Br3Cl2Cs2ISn2 [Amm2] by EV93 -> me* 0.23 mₑ
Ag2Au2Br3Cl5 [P1] by rVV10 -> me* 1.16 mₑ